Calculated properties

With HSE06, we obtain for orthorhombic Ta2NbW3 (Cmmm) a mean density of states in a window of roughly ±0.4 eV centred on EF of 0.651 states/eV per atom. Calculations on Ba3In2Sn3 (Cmcm) with PBEsol yield a mean density of states in a window of roughly ±0.4 eV centred on EF of 0.436 states/eV per atom, a Hill shear modulus of 19.90 GPa, an E_VRH of 50.04 GPa and a VRH Poisson's ratio of 0.257. With r2SCAN+D3(BJ), we obtain for a neutral missing Te atom (site 3 of 4) in triclinic ordered Hf0.6Zr0.4S1.2Te0.8 (P1) (30-atom cell) a mean density of states in a window of roughly ±0.4 eV centred on EF of 0.384 states/eV per atom. Calculations on a neutral Se-on-S antisite (site 2 of 4) in Hf3TaS4Se4 (Cm) (24-atom cell) with rev-vdW-DF2 yield a mean density of states in a window of roughly ±0.4 eV centred on EF of 0.284 states/eV per atom. With SCAN+rVV10, we obtain for Ni substituting for Nb in A15 Nb3Si (Pm-3n) (1 in 24) a mean density of states in a window of roughly ±0.4 eV centred on EF of 0.839 states/eV per atom. Calculations on Li substituting for Au in Hf3Co2Au3 (P-62m) (1 in 9) with r²SCAN yield a mean density of states in a window of roughly ±0.4 eV centred on EF of 0.587 states/eV per atom. With HSE06, we obtain for tetragonal Y4ZrN5 (I4/m) a mean density of states in a window of roughly ±0.4 eV centred on EF of 0.128 states/eV per atom. Calculations on Ru2CoAl3 (I4/mmm) with WC yield a mean density of states in a window of roughly ±0.4 eV centred on EF of 0.721 states/eV per atom. With BEEF-vdW, we obtain for a Pt dopant on a Ni site in orthorhombic TiCoNiCu (Pmmm) (1 in 8) a mean density of states in a window of roughly ±0.4 eV centred on EF of 0.455 states/eV per atom. Calculations on a neutral W-on-Ru antisite defect in hexagonal W2Ru3Ir3 (P-6m2) (24-atom cell) with PBEsol yield a mean density of states in a window of roughly ±0.4 eV centred on EF of 0.630 states/eV per atom. Calculations on orthorhombic MnCo3B2 (Fmm2) with PBEsol yield a mean density of states in a window of roughly ±0.4 eV centred on EF of 0.873 states/eV per atom, a spin polarization near the Fermi level of -21.40 % and a maximum atom-resolved spin moment of 2.135 Bohr magnetons. With PBEsol, we obtain for a neutral missing N atom (5-fold site) in cubic ScHf6N8 (Fm-3m) (60-atom cell) a mean density of states in a window of roughly ±0.4 eV centred on EF of 0.184 states/eV per atom. Calculations on a neutral Ta-on-vanadium antisite defect in tetragonal ZrTaV2Ge2 (P4mm) (24-atom cell) with PBEsol yield a mean density of states in a window of roughly ±0.4 eV centred on EF of 0.485 states/eV per atom. Calculations on an Al dopant on a Ge site in monoclinic LaPtGeSi (P2_1/m) (1 in 8) with AM05 yield a mean density of states in a window of roughly ±0.4 eV centred on EF of 0.381 states/eV per atom. Calculations on an Al dopant on a Ge site in orthorhombic La4GeTe3 (Cmmm) (1 in 4) with r²SCAN yield a mean density of states in a window of roughly ±0.4 eV centred on EF of 0.460 states/eV per atom. Calculations on orthorhombic RhPt5In2 (Pbam) with r2SCAN+rVV10 yield a mean density of states in a window of roughly ±0.4 eV centred on EF of 0.742 states/eV per atom. With vdW-DF3-opt2, we obtain for an In dopant on a Zn site in tetragonal Zr2AuZn (I4/mmm) (1 in 8) a mean density of states in a window of roughly ±0.4 eV centred on EF of 0.963 states/eV per atom. With MS-B86bl, we obtain for a Ti dopant on a Ca site in tetragonal CaPd6Bi (P4/mmm) (1 in 4) a mean density of states in a window of roughly ±0.4 eV centred on EF of 0.524 states/eV per atom. Calculations on a neutral missing Ta atom (site 4 of 5) in monoclinic Zr3Ta5C8 (Cm) (48-atom cell) with HSE03 yield a mean density of states in a window of roughly ±0.4 eV centred on EF of 0.218 states/eV per atom. Calculations on a neutral native Sc interstitial in hexagonal Sc6Sb2P (P-62m) (27-atom cell) with HSEsol yield a mean density of states in a window of roughly ±0.4 eV centred on EF of 0.636 states/eV per atom. With HSE06, we obtain for a Hg dopant on an In site in orthorhombic LaNi2In (Pmma) (1 in 8) a mean density of states in a window of roughly ±0.4 eV centred on EF of 0.417 states/eV per atom. With N12, we obtain for Ru substituting for Rh in CrRh2Sn (P4/mmm) (1 in 16) a mean density of states in a window of roughly ±0.4 eV centred on EF of 0.783 states/eV per atom, a spin polarization near the Fermi level of 54.00 %, a net spin magnetic moment per cell of 27.24 Bohr magnetons and a maximum atom-resolved spin moment of 2.991 Bohr magnetons. Calculations on a Ta dopant on a Ti site in tetragonal TiV5Pd2 (P-4m2) (1 in 4) with r2SCAN-L yield a mean density of states in a window of roughly ±0.4 eV centred on EF of 1.238 states/eV per atom. With r²SCAN, we obtain for Ca4Fe4P4C3N (I4mm) a mean density of states in a window of roughly ±0.4 eV centred on EF of 0.331 states/eV per atom, a spin polarization near the Fermi level of -12.86 %, a maximum atom-resolved spin moment of 1.920 Bohr magnetons and an energy relative to the composition-weighted average of CaFePN and CaFePC in their P4/nmm forms of -9.087 meV per atom.